Calculated properties

compound  symmetry  system  theory  remark  result
MgPb4SSe4  #79  -  WC  doubtful: it includes the strain energy of another functional's geometry  ΔH_mix relative to Pb4MgS5 (I4) and Pb4MgSe5 (I4) -1.964 meV/atom
Sr5Ge2Si  I4/mcm  Ga substituting for Si, 1 in 4  TASK  -  N(E) within ~0.4 eV of EF 0.462 states/eV per atom
Al2AuTi3(010) surface  #65  11.7 Å film  MS-PBEl  doubtful: it includes the strain energy of another functional's geometry  surface formation energy 1.9 J/m²
Ir3La2RhSi4  #21  Al replacing Si (next to 4 Ir and 1 Si), 1 in 12  r²SCAN  -  N(E) within ~0.4 eV of EF 0.395 states/eV per atom
LaPSc(100) surface  #139  8.3 Å film  HSE06  -  calculated electronic band gap 0.0 eV
PdTa8  #139  -  PET-OMat-S (machine-learned potential)  -  formation energy -0.1 eV/atom
C5Ge2Si3  #44  neutral vacant Si site (site 1 of 3), 50-atom cell  r²SCAN  -  average nearest-neighbor outward relaxation at the defect site 0.149 angstrom; maximum atomic displacement in the host lattice 0.281 angstrom
AgAu2CuSn2(110) surface  #67  5.3 Å film  r²SCAN  -  N(E) within ~0.2 eV of EF 0.380 states/eV per atom
Ga4N2PSb  #25  neutral Ga antisite on the Sb site, 32-atom cell, from the pure elements  r²SCAN  -  E_f -1.3 eV
Ag2Ga2SSe3  #5  -  WC  doubtful: it includes the strain energy of another functional's geometry  formation energy -0.4 eV/atom
Co4IrNi3(11-20) surface  #156  3.8 Å film  r²SCAN  doubtful: the cell isn't fully relaxed  N(E) within ~0.2 eV of EF 0.964 states/eV per atom; spin polarisation near the Fermi level -50.30 %; maximum spin magnetic moment on a single atom 2.160 Bohr magnetons
In2Ga2P3As  P3m1  (11-20) surface, 8.0 Å film  HISS  -  ionization energy 5.9 eV
C2NbTa  #187  Si replacing C (next to 3 Nb and 2 Ta), 1 in 16  vdW-DF-cx  doubtful  N(E) within ~0.4 eV of EF 0.391 states/eV per atom
Sc3SiTe2(010) surface  #12  6.0 Å film  r²SCAN  -  N(E) within ~0.2 eV of EF 0.544 states/eV per atom
CGe4Si4Sn  #119  B replacing C, 1 in 5  GFN1-xTB (tight binding)  -  N(E) within ~0.4 eV of EF 0.168 states/eV per atom
KTlI2  R-3m  (11-20) surface, 12.3 Å film  r²SCAN  -  surface formation energy 0.2 J/m²
RuTa3(110) surface  #225  4.5 Å film  HSE06  -  calculated electronic band gap 0.0 eV
Co2Ir4Ru3  #71  -  PET-OMat-S (machine-learned potential)  -  average volume per atom 13 Å3/atom
Ga2PdPtZr2(11-20) surface  #187  6.7 Å film  PBEsol  -  N(E) within ~0.2 eV of EF 0.845 states/eV per atom
Ba6CaMg(100) surface  #139  15.9 Å film  HSE06  -  N(E) within ~0.2 eV of EF 1.225 states/eV per atom
MoRe3Sn4W4  #38  -  r2SCAN+rVV10  -  N(E) within ~0.4 eV of EF 0.371 states/eV per atom; ΔH_mix relative to WMoSn (I4/mmm) and WReSn (I4/mmm) -7.236 meV/atom
Al4Pt2TaTi  #25  neutral Ta antisite on the Al site (site 2 of 4), 32-atom cell, from the pure elements  HSE06  doubtful: it includes the strain energy of another functional's geometry  E_f -0.1 eV
NiRhY3(010) surface  #11  7.9 Å film  HISS  -  electron work function 3.0 eV
Ag2GaS3  #9  -  r²SCAN  -  cell parameter a 6.794 angstrom; cell length b 12.16 angstrom; c 6.684 angstrom; volumetric mass density 4.812 g/cm^3; avg. NN distance rNN 2.338 angstrom; lattice parameter β (conventional cell) 107.5 degrees
Ag2GaS4Sc  #82  neutral Ag interstitial, 32-atom cell, from the pure elements  PET-MAD-S 1.6+D3(BJ) (machine-learned potential)  -  E_f 1.0 eV
Br12MoRb2W  #166  -  PBEsol  -  average volume per atom 32 Å3/atom
Cu3Nb2O8  #2  B replacing Cu (site 1 of 2), 1 in 6  BEEF-vdW  not the ground state  total spin moment ms of the cell 4 Bohr magnetons; maximum spin magnetic moment on a single atom 0.576 Bohr magnetons
MgCd2Hg2S5  I-4m2  (100) surface, 8.3 Å film  HISS+SOC  -  electron affinity (EA) 4.1 eV
Na4AgI5  R-3m  (11-20) surface, 4.5 Å film  HSE06  -  surface formation energy 0.1 J/m²
InS  #12  -  r2SCAN+D3(BJ)  -  incompressibility 31 GPa
HfN5Sc4(010) surface  #71  6.7 Å film  GAM  doubtful  electron work function 2.3 eV
CdPbS3Sn(11-20) surface  #156  4.0 Å film  HSE06  -  calculated electronic band gap 2.6 eV